DFT results

r²SCAN run on MgZr8 in I4/mmm finished: density ρ = 6.01 g cm⁻³, energy relative to the most stable decomposition products = 58 meV per atom, cohesion energy = 5.20 eV per atom, electronic density of states at the Fermi level N(E_F) = 0.99 per eV per atom
r2SCAN+rVV10 run on hexagonal Mg6GaGe2 in P-62m finished: magnetic moment = 0.00 μB/atom